C<sub>2</sub>H<sub>7</sub>N<sub>3</sub>O<sub>2</sub> in P-1 by DFT-LDA -> hole effective mass m<sub>h</sub>* harmonically averaged over directions 3.389 m_e
PbZrSn<sub>2</sub>O<sub>6</sub> in P4mm by DFT-LDA -> hole effective mass m<sub>h</sub>* harmonically averaged over directions 0.786 m_e
Zn<sub>3</sub>Cd<sub>3</sub>Se<sub>5</sub>Te in P3m1, (0001)-plane biaxial strain: +1.6% by MS-PBEl -> hole effective mass m<sub>h</sub>* harmonically averaged over directions 0.289 m_e, strain energy 3.037 meV atom⁻¹, ⟨σ<sub>∥</sub>⟩ (tension positive) 1.185 GPa
C<sub>7</sub>H<sub>6</sub>N<sub>4</sub>Se in P-1 by r2SCAN+D3(BJ) (remark: doubtful) -> hole effective mass m<sub>h</sub>* harmonically averaged over directions 2.394 m_e
SrPb2Te3 in P-3m1 by r2SCAN meta-GGA -> hole effective mass m<sub>h</sub>* harmonically averaged over directions 0.267 m_e, optical transition energy (median) 3.218 eV
TlGaF6 in R-3 by HSE06 hybrid DFT (remark: doubtful) -> hole effective mass m<sub>h</sub>* harmonically averaged over directions 2.065 m_e
ZnLiKTe<sub>2</sub> in I-4m2 by WC (remark: doubtful) -> hole effective mass m<sub>h</sub>* harmonically averaged over directions 0.632 m_e
GaInSc<sub>2</sub>O<sub>6</sub> in R3, R3-ordered, unlike-pair fraction 67% by DFT-LDA (remark: doubtful) -> hole effective mass m<sub>h</sub>* harmonically averaged over directions 2.237 m_e
KLiNb2Se6 in R3 by DFT-LDA -> hole effective mass m<sub>h</sub>* harmonically averaged over directions 0.424 m_e
Pb3Cd3SSe5 in P3m1 by DFT (PBEsol) (remark: doubtful: the gap is so narrow that the bands may be inverted) -> hole effective mass m<sub>h</sub>* harmonically averaged over directions 0.390 m_e
CdNaPS<sub>4</sub> in I-4 by WC -> hole effective mass m<sub>h</sub>* harmonically averaged over directions 1.635 m_e
Sc<sub>2</sub>Zn<sub>2</sub>S<sub>2</sub>Se<sub>3</sub> in P-3m1 by DFT-LDA -> hole effective mass m<sub>h</sub>* harmonically averaged over directions 1.048 m_e
AgBC<sub>4</sub>As<sub>4</sub> in P-43m by DFT-LDA -> hole effective mass m<sub>h</sub>* harmonically averaged over directions 2.240 m_e
wolframite-type GaTaO4 in P2/c, +1% biaxial strain in the (001) plane by HSE06 hybrid DFT (remark: doubtful) -> hole effective mass m<sub>h</sub>* harmonically averaged over directions 1.322 m_e
Pb<sub>5</sub>GeO<sub>8</sub> in P-1, (001)-plane biaxial strain: +1% by r2SCAN+rVV10 (remark: doubtful) -> hole effective mass m<sub>h</sub>* harmonically averaged over directions 2.038 m_e
Ne in Fm-3m, at 4.5 GPa by HSE06+D3 (remark: doubtful) -> hole effective mass m<sub>h</sub>* harmonically averaged over directions 3.795 m_e